Computed values

When the reaction IrF6* → IrF5* + F* on Ir(111) precovered with 21.3 B per nm² (1.03 nm² cell) is calculated with harmonic transition-state theory on rev-vdW-DF2 (remark: this method missed its lab check on clean surfaces' barriers; the surface itself rearranges; an adsorbed state may be short-lived; the search may have missed a lower arrangement of the layer; may be too fast, as any rise to the separated fragments isn't counted), the log10 kf(200 °C) in s⁻¹ is 12.0, the log10 kf(300 °C) in s⁻¹ is 12.1 and the log10 kf(400 °C) in s⁻¹ is 12.2.

We ran harmonic transition-state theory on RPBE//rev-vdW-DF2 on the reaction Rh(CH2CHCHCH2)(Cp)* → Rh(CH2CHCHCH)(Cp)* + H* on Rh(111) precovered with 12.7 H per nm² (cell cross-section 1.57 nm^2) (remark: an adsorbate's ring lies on the surface, and has nearly left its metal; an adsorbed state may be short-lived; may be too fast, as any rise to the separated fragments isn't counted; the reactant is unbound in this method, so this means little) and found that its log10 kf(200 °C) in s⁻¹ is 0.5, its log10 kf(300 °C) in s⁻¹ is 2.6 and its log10 kf(400 °C) in s⁻¹ is 4.2.

When the CH3CH2I* → CH2CH2I* + H* step on an Ru(0001) slab with 3.1 Me-amd per nm² already adsorbed (1.59 nm² cell, Me-amd: N,N'-dimethylacetamidinate) is calculated with harmonic transition-state theory on RPBE//rev-vdW-DF2 (remark: only an estimate, as no saddle converged; may be too fast, as any rise to the separated fragments isn't counted; a reactant or product has no intact minimum; further bonds break past the saddle; the reactant is unbound in this method, so this means little), the log10 kf(200 °C) in s⁻¹ is 1.4, the log10 kf(300 °C) in s⁻¹ is 3.3 and the log10 kf(400 °C) in s⁻¹ is 4.7.

When MoOCl3(ads) → MoCl3(ads) + O(ads) on Mo(110) at a B precoverage of 23.2 nm⁻² (cell cross-section 1.12 nm^2) is calculated with harmonic transition-state theory on r2SCAN+rVV10//rev-vdW-DF2 (remark: the same calculation in rev-vdW-DF2 missed its lab check on clean surfaces' barriers; the barrier may be too high, as the path starts above the reactants' lowest state; may be too fast, as any rise to the separated fragments isn't counted), the log10 kf(200 °C) in s⁻¹ is 1.1, the log10 kf(300 °C) in s⁻¹ is 3.4, the log10 kf(400 °C) in s⁻¹ is 5.0 and the common logarithm of the reaction probability per molecule striking the surface from the gas at 300 °C is 0.0.